Simulation summary

At the DFT (LDA) level, t-HfO2:Mg (P42/nmc) with 3.12% Mg on the cation sublattice and 1.56% charge-compensating V_O on the O sublattice (εxx = εyy = -1% referred to the polar phase's (001) plane, this phase's own lowest-energy orientation, one SQS realization, Hf31MgO63) (remark: the same calculation in r2SCAN+rVV10 missed its lab check; the tetragonal cell is distorted, and is tetragonal only on average) shows a relative energy with respect to the ferroelectric Pca2_1 film of 46.4 meV per formula unit. According to r2SCAN+rVV10, polar orthorhombic (Pca21) ZrO2 with Sr on 3.12% of the cation sites and compensating vacancies on 1.56% of the O sites (clamped to the polar phase's (111) plane at -1% biaxial strain, in its own lowest orientation, one quasi-random Zr31SrO63 cell) (remark: not checked against measurements) has a relative energy with respect to the ferroelectric Pca2_1 film of 0.0 meV per formula unit.